Simulation summary

Formula, Space group, Theory, Total magnetic moment per atom [μB/atom], experiment
Au2 Ga2 Te1, I4/mmm, GGA-PBEsol, 0.0, -
Be1 Re3 Si2 Ti3, P-62m, GGA-PBE, 0.0, -
K3VS4, Pnma, r2SCAN+rVV10, 0.0, -
P2 Si3 Zn1, Imm2, r²SCAN, 0.0, -
tetragonal Zr2Cu, -, GGA-PBE, 0.0, -
InTa3Se6, P-62m, r²SCAN, 0.0, -
Zr2Au, I4/mmm, r²SCAN, 0.0, -
CsNa2As, Pmmn, r2SCAN+rVV10, 0.0, -
B4 MgSe, -, r2SCAN+rVV10, 0.0, -
As1 Pb3 Zr5, P63/mcm, r²SCAN, 0.0, -
Ag2 Cd1 I2 Te1, Imm2, r2SCAN+rVV10, 0.0, -
Cl1 Hg1 I1, Cmc21, r2SCAN+rVV10, 0.0, -
Ag1 Be2 Te4 Tl1, I-4, r²SCAN, 0.0, -
ZrSiAs, P4/nmm, GGA-PBEsol, 0.0, -
Cu1 Li3 Mn1 O5, C2/m, r2SCAN+U, 0.0, -
TlTa(BO3)2, R-3, GGA-PBEsol, 0.0, -
B8 BeTe, -, r²SCAN, 0.0, -
Co2FeAl, Fm-3m, r²SCAN, 1.3, "saturation moment per atom 1.3 μB (Heusler, polycrystal, 4.2 K, SQUID magnetometry)"
Br1 In1, Cmcm, optB86b-vdW, 0.0, -
ordered Cs0.5Rb0.5Au, Fm-3m, r²SCAN, 0.0, -
In1 Nb1 S2, R-3m, r²SCAN, 0.0, -
Ga2 Ge1 S5, Imm2, r²SCAN, 0.0, -
Ir1 P1 Ti1, F-43m, r2SCAN+rVV10, 0.0, -
FeGaO2(OH)2, Pm, r2SCAN+rVV10, 0.0, -